Computed values

We ran PET-MAD-S 1.6 (machine-learned potential) on an ultrathin sheet of Ti2STeSe2 (remark: doubtful: the cell and its end members may not have kept one structure) and found that its alloy formation energy referenced to the corresponding Ti2SSe3 and Ti2STe3 sheets is 2.856 meV per atom.